Computed values

- rhodium metal (No. 225), cleavage along a (111) plane doped with As at Rh sites, arsenic sheet concentration 4.0/nm², equivalent to 1 in every 4 primitive planar cells, neutral supercell, to be split at an interlayer distance of 2.19 Å, As in the still intact crystal: r2SCAN As Bader charge 0.21 e, nearest As–Rh separation 2.689 Å, elongation along the sheet normal 0.04 Å
- gallium arsenide, interstitial N, q = -1: r2SCAN Bader charge of one As atom 3.9 Å from the defect center -0.67 e, Bader charge of one As atom 4.0 Å from the defect center -0.61 e, q_Bader(As) averaged over 2 atoms 4.1 Å from the defect center -0.66 e, q_Bader(As) averaged over 2 atoms 5.0 Å from the defect center -0.67 e
- half-monolayer (2×1) phase of O in triply coordinated sites on Mo(110), As atom (in AsH; bonded to H, and to 3 Mo of the surface) of reacted AsH3 (split into AsH (on Mo) and 2 × H (on Mo)), 0.89 nm⁻² coverage: r2SCAN on r2SCAN+rVV10 geometries (remark: other products may be lower) Bader effective charge of arsenic in the ground state -0.02 e, q_Bader(As) with the core hole (hole charge included) -0.23 e, screening electrons gained by the adsorbate with the core hole (Bader count, which overstates charge transfer) 1.03
- Cu (Fm-3m), As on Cu's site at the top of the slip by 1/6[11-2] on (111): r2SCAN net atomic charge of As from Bader analysis, site nearest the fault plane -0.38 e, nearest-neighbor distance of As on the site nearest the fault plane 2.506 Å, arsenic Bader net charge away from the fault (bulk-like site) -0.38 e, distance between As and its closest neighboring atom, far from the fault 2.561 Å, relaxation volume far from the fault 5.1 Å^3
- gaseous arsine (AsH3), As atom (bonded to 3 H), molecule in vacuo: r2SCAN on r2SCAN+rVV10 geometries Bader effective charge of arsenic in the ground state 0.70 e, q_Bader(As) with the core hole (hole charge included) 0.64 e
- aluminum nitride (No. 186), As substituting for Al at an IDB*-type inversion domain boundary on (10-10), q = 0: r2SCAN net atomic charge of As from Bader analysis, site nearest the fault plane 1.27 e, nearest-neighbor distance of As on the site nearest the fault plane 1.905 Å, arsenic Bader net charge away from the fault (bulk-like site) 1.30 e, distance between As and its closest neighboring atom, far from the fault 1.931 Å, relaxation volume far from the fault 6.8 Å^3
- clean amorphous InGaZnO4, As atom (bonded to 3 H, and to Zn of the surface) of intact adsorbed AsH3, 0.86 nm⁻² coverage: r2SCAN on r2SCAN+rVV10 geometries (remark: one small patch, and a learned potential made the glass) Bader effective charge of arsenic in the ground state 0.73 e, q_Bader(As) with the core hole (hole charge included) 0.50 e, screening electrons gained by the adsorbate with the core hole (Bader count, which overstates charge transfer) 0.27
- 4H-SiC (P63mc), As on Si's site next to a vacancy of C, 4H polytype, charge +1, on the C site with 4 Si at 1.88 to 1.90 Å and the Si site with 4 C at 1.89 to 1.90 Å, atom: As with 3 C at 1.97 Å, part of the defect: r2SCAN (remark: the vacancy's electrons may be shared out unevenly) ground-state partial charge on arsenic from Bader analysis 0.70 e
- CuAu-I ordered InGaAs2, Y incorporated on the Ga sublattice, ordered model with indium and gallium on alternate (001) planes (actual alloy mostly disordered), defect charge 0: r2SCAN q_Bader(As) averaged over 4 atoms 2.7 Å from the defect center -0.98 e, q_Bader(In) averaged over 8 atoms 4.2 Å from the defect center 0.70 e, q_Bader(Ga) averaged over 4 atoms 4.3 Å from the defect center 0.69 e
- gold (No. 225), As solute atom at an Au lattice site, coherent TB on (111),: r2SCAN (VASP) net atomic charge of As from Bader analysis, site nearest the fault plane 0.2 e, minimum As–Au separation for the site nearest the fault plane 2.929 Å, distance of the As atom from its nominal position when occupying the site nearest the fault plane 0.00 Å, arsenic Bader net charge away from the fault (bulk-like site) 0.2 e, shortest nearest-neighbour distance d(As–Au) at a site remote from the fault 2.923 Å, off-site shift Δr(As) at a site remote from the fault 0.00 Å
- quartz (silica) (No. 154), complex formed by S incorporated on the O sublattice and As incorporated on the Si sublattice, charge +1, atom: As with 3 O at 1.69 to 1.70 Å and 1 S at 2.10 Å, part of the defect: r2SCAN ground-state partial charge on arsenic from Bader analysis 2.37 e
- germanium, complex formed by substitutional Ga and substitutional As, at the measured lattice, charge 0, atom: As with 3 Ge at 2.48 Å and 1 Ga at 2.50 Å, part of the defect: r2SCAN ground-state partial charge on arsenic from Bader analysis -0.48 e
- silicon (No. 227), Si-site As at the (111) ESF, net charge 0, dopant plus its carrier, as at high doping levels: r2SCAN (VASP) net atomic charge of As from Bader analysis, site nearest the fault plane -1.1 e, minimum As–Si separation for the site nearest the fault plane 2.419 Å, distance of the As atom from its nominal position when occupying the site nearest the fault plane 0.00 Å, arsenic Bader net charge away from the fault (bulk-like site) -1.1 e, shortest nearest-neighbour distance d(As–Si) at a site remote from the fault 2.426 Å, off-site shift Δr(As) at a site remote from the fault 0.00 Å
- gallium nitride (No. 186), As substituting for N at a prismatic stacking fault (PSF) on (11-20), shift vector 1/2[1-101], supercell charge 0: r2SCAN net atomic charge of As from Bader analysis, site nearest the fault plane -1.05 e, nearest-neighbor distance of As on the site nearest the fault plane 2.25 Å, arsenic Bader net charge away from the fault (bulk-like site) -1.03 e, distance between As and its closest neighboring atom, far from the fault 2.255 Å, relaxation volume far from the fault 17.3 Å^3
- indium phosphide, As incorporated on the In sublattice, charge +2, atom: As with 4 P at 2.37 Å, part of the defect: r2SCAN ground-state partial charge on arsenic from Bader analysis 0.28 e
- aluminum arsenide, O incorporated on the As sublattice, q = -1: r2SCAN q_Bader(As) averaged over 2 atoms 3.9 Å from the defect center -1.97 e, Bader charge of one Al atom 3.9 Å from the defect center 1.99 e, q_Bader(Al) averaged over 2 atoms 4.1 Å from the defect center 1.98 e, q_Bader(As) averaged over 2 atoms 4.2 Å from the defect center -1.94 e, q_Bader(As) averaged over 2 atoms 4.9 Å from the defect center -2.00 e, q_Bader(Al) averaged over 2 atoms 5.4 Å from the defect center 1.98 e
- monoclinic hafnia (No. 14), As incorporated on the Hf sublattice, charge -1, atom: As with 3 O at 1.83 to 1.87 Å, part of the defect: r2SCAN ground-state partial charge on arsenic from Bader analysis 1.82 e